First-principles data

the O interstitial in an o-phase Hf$_{0.5}$Zr$_{0.5}$O$_{2}$ MIM capacitor (W(001) electrodes) (6.6 Å from the electrode's outer plane at interface 1, in the orthorhombic Hf0.5Zr0.5O2, 7.5×10¹³ per cm²) was studied in LAK (remark: one site in one model; the defect moves or rebonds away from this site; includes a wider rearrangement of the stack; far spins add noise; only one void was searched; not checked against measurements), where its formation energy at the electrode's Fermi level (against O2 molecules) equals -4.77 eV.
The band of the bend of H bonded to two Si (the lower in wavenumber of 2 such; one mode per cell) at the reacting site after the step H* + H* → H2(g) (with both atoms from the first of two neighbouring top atoms that aren't dimerised (SiH-H and SiH-H); each site atom also has an outer H) on H-covered Si(001)-2×1 (2.4 nm² cell) was studied in r2SCAN+rVV10 (remark: not checked against measurements; this method's intensities are noisy on Si and Ge, and weak ones by twofold or more; the product may have lower forms), where its infrared intensity (per cell, field normal to the surface) equals 0.1 km/mol.
Within harmonic transition-state theory on rev-vdW-DF2, the reaction Rh(acac)* → Rh* + acac* on Si-terminated MnP-type RhSi(011) (axes b < a < c) (acac: acetylacetonate) (remark: this method missed its lab check on barriers; the saddle is mainly another motion than the bond's breaking) is found to have a log10 of the forward rate constant in s⁻¹ (200 °C) of 1.1, a log10 of the forward rate constant in s⁻¹ (300 °C) of 3.3, a log10 of the forward rate constant in s⁻¹ (400 °C) of 4.8 and a log10 of the backward rate constant in s⁻¹ (300 °C, per site at unit coverages) of 11.0.
Within r2SCAN ΔSCF, an O atom (bonded to 2 Hf at 2.00 to 2.03 Å and 1 Ti at 2.15 Å; 2.9 Å from the defect's centre; 2.1 Å into the monoclinic HfO2(001) from the electrode's outer plane) at interstitial N (0.4 Å outside the electrode's outer plane) in a stack of m-HfO$_{2}$(001) between two Ti$_{3}$AlC(001) contacts (remark: atoms' shifts narrowly missed their lab check; one small model of the interface; the stack's own moments are left out) is found to have a core-level O 1s binding-energy shift (relative to the same atom without the defect) of -0.06 eV.
Within ωB97X-D3(BJ), gaseous MoCl3(NEt2)⁺ (doublet, cation of: trichloro(diethylamido)molybdenum) is found to have a shortest Mo-Cl distance (center to ligand) of 2.180 Å, a longest Mo-Cl distance (center to ligand) of 2.199 Å, a Mo-N distance of 1.815 Å, a smallest Cl-Mo-Cl angle of 110 degrees, a largest Cl-Mo-Cl angle of 117 degrees and a smallest Cl-Mo-N angle of 103 degrees.
Within PBEsol on r2SCAN+rVV10 geometries, a polar o-phase (Pca21) HfO$_{2}$ (011) film with 12 layers of metal ions and vacuum on both sides (without surface passivation, polar axis along [001]) (remark: not checked against measurements; includes the effect of the field from its faces' net charge; it may have no barrier to the lower form; only metastable) is found to have an excess energy per surface area (mean of both faces, relative to the crystal) of 1.995 J/m² and an energy relative to the bulk monoclinic (P21/c) phase of 445.4 meV per cation.
an O vacancy near the interface of amorphous Al2O3 on amorphous InGa3Zn2O8 (1.2 Å into the amorphous Al2O3 from interface 1, total charge 0, reaction: the O vacancy + H2 → 2 H on its cations) was studied in r2SCAN (remark: one path at one site in one model; the products have a lower arrangement; not checked against measurements), where its reverse barrier equals 0.83 eV and its reaction energy (final less initial state) equals -0.29 eV.
Within HSE06 on r2SCAN geometries, an In atom (bonded to 6 O; 2.54 Å from the defect) at interstitial H (charge +1; as a hydroxyl; nearest metals Ga at 2.4 Å, In at 2.5 Å, Ga at 2.7 Å, Ga at 2.8 Å and In at 3.2 Å) in amorphous In-Ga-Zn oxide (In:Ga:Zn = 2:2:1) (remark: such values missed their lab check, which had only other elements; a learned potential made the glass) is found to have a quadrupole coupling C_Q of ¹¹⁵In of -304 MHz.
the reaction RhCl(CO)2* → RhCl(CO)* + CO* on Rh(111) was studied in optB88-vdW//rev-vdW-DF2 (remark: the same calculation in rev-vdW-DF2 missed its lab check), where its activation barrier from the adsorbed reactant equals 0.27 eV and its energy of the transition state relative to the gas-phase reactant equals -3.26 eV.
Within r2SCAN, [1$\bar{2}$10](20$\bar{2}$5) STGB of hcp Zr (remark: r2SCAN puts another bulk phase lower; may depend on the cell's size) is found to have a radius of the largest interstitial hole, to the nearest nucleus of 2.27 Å.
the reaction Mo(CH2CHCH2)Cp(CO)2* → MoCp(CO)2* + CH2CHCH2* on Mo(110) was studied in r2SCAN+rVV10//rev-vdW-DF2 (remark: the same calculation in rev-vdW-DF2 missed its lab check; it probably has a faster way to split; only an estimate, as no saddle converged), where its activation barrier from the adsorbed reactant equals 0.15 eV and its energy of the transition state relative to the gas-phase reactant equals -5.59 eV.
An In atom (bonded to 5 O; 3.61 Å from the defect) at an O vacancy holding one H (charge +1; as H on metal; the missing O was bonded to 2 In, 1 Ga and 1 Zn; nearest metals In at 2.1 Å, Zn at 2.2 Å, In at 2.2 Å, Ga at 2.4 Å and In at 3.6 Å) in In-Ga-Zn oxide (amorphous, 10:1:1 metal atomic ratio) was studied in r2SCAN (remark: such values missed their lab check, which had only other elements; a learned potential made the glass; the sign means little, as η is near 1), where its quadrupole coupling C_Q of ¹¹⁵In equals -178 MHz and its field-gradient asymmetry η equals 0.98.